Calculated properties

r2SCAN+rVV10 run on La₁₀Ga₅Br₄ (I4/mcm, tetragonal) finished: colour CIELAB (L*) = 77, colour CIELAB (a*) = -1, colour CIELAB (b*) = 2, colour CIELAB (C*) = 2
DFT-r2SCAN run on Cu₃Au₂Ge (Cmmm, orthorhombic) finished: colour CIELAB (L*) = 85, colour CIELAB (a*) = 0.00, colour CIELAB (b*) = 5, colour CIELAB (C*) = 5